DFT results

| formula | case | method | bond-breaking Ir···F distance [Å] | Ir-F Mayer bond order (breaking bond) | bond-breaking Al···H distance [Å] | Al-H Mayer bond order (breaking bond) | length of the forming Ir–H bond [Å] | Mayer bond order of the incipient Ir···H bond |
|---|---|---|---|---|---|---|---|---|
| transition state for gas-phase ligand exchange between IrH3F3 and AlH3 to give IrH4F2 and AlH2F | multiplicity 4 | ωB97X-D3(BJ) | 2.23 | 0.17 | 1.61 | 0.86 | 2.80 | 0.09 |